Calculated properties

According to HSE06, a W substitutional on Hf adjacent to a native O interstitial (W_Hf–O_i) in Hf1 O4 Zr1 (Pc) (polar orthorhombic phase, Hf and Zr in alternate (001) planes, charge -2, spin 1, about C1 symmetry, nucleus: W with 7 O at 1.98 to 2.28 Å, part of the defect and with the most spin) (remark: transition-metal guests' couplings missed their lab check; the orbital term is left out, and may be large; the isotropic part lacks core polarization; in a test radical the isotropic part was over 25% off the all-electron value) has a dipolar hyperfine constant T(¹⁸³W) (A∥ = A_iso + 2T) of 9.34 MHz. At the r2SCAN on HSE06 geometries level, a Sr substitutional on Hf adjacent to a W substitutional on Hf (Sr_Hf–W_Hf) in monoclinic HfO2 (P2_1/c) (charge -1, spin 1/2, about C1 symmetry, nucleus: W with 7 O at 1.88 to 2.23 Å, part of the defect and with the most spin) (remark: transition-metal guests' couplings missed their lab check; the orbital term is left out, and may be large; the isotropic part lacks core polarization; in a test radical the isotropic part was over 25% off the all-electron value) shows a dipolar hyperfine constant T(¹⁸³W) (A∥ = A_iso + 2T) of -28.2 MHz.